DFT results

formula & space group & system & method & remark & result \\
\hline
VCoB3 & Cmcm, no. 63 & relaxed using the r2SCAN functional, c the shortest axis and b the longest & HSE06 & - & resistivity–mean free path product for transport along a, constant-λ approximation 11.1 ×10⁻¹⁶ Ω m²; resistivity–mean free path product for transport along b, constant-λ approximation 31.1 ×10⁻¹⁶ Ω m²; product of bulk resistivity and electron mean free path for current along c, with constant mean free path 10.8 ×10⁻¹⁶ Ω m²; ρλ product (constant mean free path, from the direction-averaged conductivity) 13.9 ×10⁻¹⁶ Ω m² \\
SrNi2Ge & P6_3/mmc, no. 194 & - & RPBE & not checked against measurements & resistivity–mean free path product for transport along a, constant-λ approximation 7.72 ×10⁻¹⁶ Ω m²; product of bulk resistivity and electron mean free path for current along c, with constant mean free path 79.2 ×10⁻¹⁶ Ω m²; orientation-averaged ρ₀λ figure of merit in the constant-mean-free-path approximation 11.0 ×10⁻¹⁶ Ω m² \\
Al3Ir & P6_3/mmc, no. 194 & - & r2SCAN+SOC & not checked against measurements; the lattice has imaginary phonons at 295 K in one or more functionals & resistivity–mean free path product for transport along a, constant-λ approximation 35.6 ×10⁻¹⁶ Ω m²; product of bulk resistivity and electron mean free path for current along c, with constant mean free path 19.9 ×10⁻¹⁶ Ω m²; orientation-averaged ρ₀λ figure of merit in the constant-mean-free-path approximation 28.2 ×10⁻¹⁶ Ω m² \\
LiRhGa2 & Fm-3m, no. 225 & r2SCAN-relaxed structure & r2SCAN & - & ρ₀λ figure of merit in the constant-mean-free-path approximation 8.19 ×10⁻¹⁶ Ω m² \\
BaCuSb & P63/mmc & r2SCAN structure & r2SCAN+SOC & without dispersion, so weakly bound layers or chains may lie too far apart; its Fermi surface is small, so slight doping could change this greatly; it has a gap, or nearly one, in some functional, so may be no metal & resistivity–mean free path product for transport along a, constant-λ approximation 278 ×10⁻¹⁶ Ω m²; product of bulk resistivity and electron mean free path for current along c, with constant mean free path 635 ×10⁻¹⁶ Ω m²; ρλ product (constant mean free path, from the direction-averaged conductivity) 342 ×10⁻¹⁶ Ω m² \\
SrPt2As2 & P2_1/c, no. 14 & r²SCAN geometry, b < c < a setting & PBEsol & - & ρλ product (constant mean free path, from the direction-averaged conductivity) 21.4 ×10⁻¹⁶ Ω m² \\
Chevrel phase CaMo6S8 & - & r2SCAN-relaxed structure & r2SCAN+SOC & - & resistivity–mean free path product for transport along a, constant-λ approximation 41.3 ×10⁻¹⁶ Ω m²; product of bulk resistivity and electron mean free path for current along c, with constant mean free path 30.3 ×10⁻¹⁶ Ω m²; ρλ product (constant mean free path, from the direction-averaged conductivity) 36.9 ×10⁻¹⁶ Ω m² \\
YPdZn & P-62m, no. 189 & r2SCAN-relaxed structure & HSE06 & - & resistivity–mean free path product for transport along a, constant-λ approximation 21.2 ×10⁻¹⁶ Ω m²; product of bulk resistivity and electron mean free path for current along c, with constant mean free path 9.18 ×10⁻¹⁶ Ω m²; ρλ product (constant mean free path, from the direction-averaged conductivity) 14.8 ×10⁻¹⁶ Ω m² \\
B2 ScRu & Pm-3m, no. 221 & r2SCAN-relaxed structure & LAK & - & ρ₀λ figure of merit in the constant-mean-free-path approximation 6.72 ×10⁻¹⁶ Ω m² \\
Ca2Ir2Si & C2/c, no. 15 & r²SCAN geometry, b < c < a setting & r2SCAN & - & ρλ product (constant mean free path, from the direction-averaged conductivity) 39.6 ×10⁻¹⁶ Ω m² \\
SrHg3 & P6_3/mmc, no. 194 & r2SCAN-relaxed structure & r2SCAN & - & resistivity–mean free path product for transport along a, constant-λ approximation 15.5 ×10⁻¹⁶ Ω m²; product of bulk resistivity and electron mean free path for current along c, with constant mean free path 11.7 ×10⁻¹⁶ Ω m²; ρλ product (constant mean free path, from the direction-averaged conductivity) 14.0 ×10⁻¹⁶ Ω m² \\
BaMg2Ge2 & I4/mmm, no. 139 & r2SCAN-relaxed structure & LAK & - & resistivity–mean free path product for transport along a, constant-λ approximation 74.0 ×10⁻¹⁶ Ω m²; product of bulk resistivity and electron mean free path for current along c, with constant mean free path 76.5 ×10⁻¹⁶ Ω m²; ρλ product (constant mean free path, from the direction-averaged conductivity) 74.8 ×10⁻¹⁶ Ω m² \\
ZrPtGe & Pnma, no. 62 & r²SCAN meta-GGA geometry, axes labelled c, a, b from longest to shortest & PBEsol & its Fermi surface is small, so slight doping could change this greatly & resistivity–mean free path product for transport along a, constant-λ approximation 192 ×10⁻¹⁶ Ω m²; resistivity–mean free path product for transport along b, constant-λ approximation 114 ×10⁻¹⁶ Ω m²; product of bulk resistivity and electron mean free path for current along c, with constant mean free path 168 ×10⁻¹⁶ Ω m²; ρλ product (constant mean free path, from the direction-averaged conductivity) 150 ×10⁻¹⁶ Ω m² \\
δ-AuSn & P6_3/mmc, no. 194 & - & r2SCAN+SOC & not checked against measurements & resistivity–mean free path product for transport along a, constant-λ approximation 10.8 ×10⁻¹⁶ Ω m²; product of bulk resistivity and electron mean free path for current along c, with constant mean free path 13.2 ×10⁻¹⁶ Ω m²; orientation-averaged ρ₀λ figure of merit in the constant-mean-free-path approximation 11.5 ×10⁻¹⁶ Ω m² \\
MgCu4In & F-43m, no. 216 & - & r2SCAN & not checked against measurements & ρ₀λ figure of merit in the constant-mean-free-path approximation 8.60 ×10⁻¹⁶ Ω m² \\
AlTi4N3 MAX phase & - & r2SCAN-relaxed structure & HSE06 & - & resistivity–mean free path product for transport along a, constant-λ approximation 52.6 ×10⁻¹⁶ Ω m²; product of bulk resistivity and electron mean free path for current along c, with constant mean free path 51.9 ×10⁻¹⁶ Ω m²; ρλ product (constant mean free path, from the direction-averaged conductivity) 52.4 ×10⁻¹⁶ Ω m² \\
HfCo2Si2 & I4/mmm, no. 139 & - & TASK & not checked against measurements & resistivity–mean free path product for transport along a, constant-λ approximation 17.1 ×10⁻¹⁶ Ω m²; product of bulk resistivity and electron mean free path for current along c, with constant mean free path 8.50 ×10⁻¹⁶ Ω m²; orientation-averaged ρ₀λ figure of merit in the constant-mean-free-path approximation 12.8 ×10⁻¹⁶ Ω m² \\
BaSb2 & P2_1/m, no. 11 & r²SCAN meta-GGA geometry, axes labelled c, a, b from longest to shortest & r2SCAN+SOC & without dispersion, so weakly bound layers or chains may lie too far apart; its Fermi surface is small, so slight doping could change this greatly & ρλ product (constant mean free path, from the direction-averaged conductivity) 299 ×10⁻¹⁶ Ω m² \\
anti-ThCr2Si2-type La2BiO2 & - & r2SCAN-relaxed structure & r2SCAN+SOC & - & resistivity–mean free path product for transport along a, constant-λ approximation 22.8 ×10⁻¹⁶ Ω m²; product of bulk resistivity and electron mean free path for current along c, with constant mean free path 1480 ×10⁻¹⁶ Ω m²; ρλ product (constant mean free path, from the direction-averaged conductivity) 33.9 ×10⁻¹⁶ Ω m² \\
Na2CdPb & F-43m, no. 216 & r2SCAN-relaxed structure & r2SCAN+SOC & - & ρ₀λ figure of merit in the constant-mean-free-path approximation 71.0 ×10⁻¹⁶ Ω m² \\
Ti3AlC & Pm-3m & r2SCAN structure & PBEsol & the lattice has imaginary phonons at 295 K in one or more functionals & ρ₀λ figure of merit in the constant-mean-free-path approximation 16.2 ×10⁻¹⁶ Ω m² \\
SrAg2 & Imma & r2SCAN structure, axes a < b < c & PBEsol & - & resistivity–mean free path product for transport along a, constant-λ approximation 15.5 ×10⁻¹⁶ Ω m²; resistivity–mean free path product for transport along b, constant-λ approximation 22.5 ×10⁻¹⁶ Ω m²; product of bulk resistivity and electron mean free path for current along c, with constant mean free path 18.0 ×10⁻¹⁶ Ω m²; ρλ product (constant mean free path, from the direction-averaged conductivity) 18.2 ×10⁻¹⁶ Ω m² \\
cubic niobium carbide & - & - & HSE06 & not checked against measurements & ρ₀λ figure of merit in the constant-mean-free-path approximation 7.18 ×10⁻¹⁶ Ω m² \\
IrCuAl2 & Cmme, no. 67 & crystal structure from r2SCAN, cell edges a, c, b in order of increasing length & r2SCAN+SOC & - & resistivity–mean free path product for transport along a, constant-λ approximation 56.3 ×10⁻¹⁶ Ω m²; resistivity–mean free path product for transport along b, constant-λ approximation 67.3 ×10⁻¹⁶ Ω m²; product of bulk resistivity and electron mean free path for current along c, with constant mean free path 129 ×10⁻¹⁶ Ω m²; ρλ product (constant mean free path, from the direction-averaged conductivity) 74.3 ×10⁻¹⁶ Ω m² \\
LuTe3 & Cmcm & r2SCAN structure, axes a < c < b & LAK & without dispersion, so weakly bound layers or chains may lie too far apart & resistivity–mean free path product for transport along a, constant-λ approximation 14.0 ×10⁻¹⁶ Ω m²; resistivity–mean free path product for transport along b, constant-λ approximation 3420 ×10⁻¹⁶ Ω m²; product of bulk resistivity and electron mean free path for current along c, with constant mean free path 14.0 ×10⁻¹⁶ Ω m²; ρλ product (constant mean free path, from the direction-averaged conductivity) 20.9 ×10⁻¹⁶ Ω m² \\
MnP-type molybdenum monoarsenide & - & r²SCAN meta-GGA geometry, axes labelled c, a, b from longest to shortest & r2SCAN & - & resistivity–mean free path product for transport along a, constant-λ approximation 15.3 ×10⁻¹⁶ Ω m²; resistivity–mean free path product for transport along b, constant-λ approximation 17.5 ×10⁻¹⁶ Ω m²; product of bulk resistivity and electron mean free path for current along c, with constant mean free path 27.6 ×10⁻¹⁶ Ω m²; ρλ product (constant mean free path, from the direction-averaged conductivity) 18.9 ×10⁻¹⁶ Ω m² \\
BaTl4 & C2/m, no. 12 & r²SCAN geometry, b < c < a setting & PBEsol & - & ρλ product (constant mean free path, from the direction-averaged conductivity) 26.4 ×10⁻¹⁶ Ω m² \\
ZrNi2Al5 & I4/mmm & r2SCAN structure & LAK & - & resistivity–mean free path product for transport along a, constant-λ approximation 13.4 ×10⁻¹⁶ Ω m²; product of bulk resistivity and electron mean free path for current along c, with constant mean free path 35.7 ×10⁻¹⁶ Ω m²; ρλ product (constant mean free path, from the direction-averaged conductivity) 16.9 ×10⁻¹⁶ Ω m² \\
ScNi4As2 & P42/mnm & r2SCAN structure & r2SCAN & - & resistivity–mean free path product for transport along a, constant-λ approximation 24.1 ×10⁻¹⁶ Ω m²; product of bulk resistivity and electron mean free path for current along c, with constant mean free path 10.5 ×10⁻¹⁶ Ω m²; ρλ product (constant mean free path, from the direction-averaged conductivity) 16.9 ×10⁻¹⁶ Ω m² \\
TlCu2S2 & I4/mmm & r2SCAN structure & r2SCAN & - & resistivity–mean free path product for transport along a, constant-λ approximation 16.2 ×10⁻¹⁶ Ω m²; product of bulk resistivity and electron mean free path for current along c, with constant mean free path 55.0 ×10⁻¹⁶ Ω m²; ρλ product (constant mean free path, from the direction-averaged conductivity) 21.2 ×10⁻¹⁶ Ω m² \\
ScOs2 & P63/mmc & - & LAK & not checked against measurements & resistivity–mean free path product for transport along a, constant-λ approximation 17.6 ×10⁻¹⁶ Ω m²; product of bulk resistivity and electron mean free path for current along c, with constant mean free path 6.23 ×10⁻¹⁶ Ω m²; orientation-averaged ρ₀λ figure of merit in the constant-mean-free-path approximation 10.9 ×10⁻¹⁶ Ω m² \\
ScGe (scandium monogermanide) & Cmcm, no. 63 & - & RPBE & not checked against measurements & resistivity–mean free path product for transport along a, constant-λ approximation 50.1 ×10⁻¹⁶ Ω m²; resistivity–mean free path product for transport along b, constant-λ approximation 29.8 ×10⁻¹⁶ Ω m²; product of bulk resistivity and electron mean free path for current along c, with constant mean free path 7.60 ×10⁻¹⁶ Ω m²; orientation-averaged ρ₀λ figure of merit in the constant-mean-free-path approximation 16.2 ×10⁻¹⁶ Ω m² \\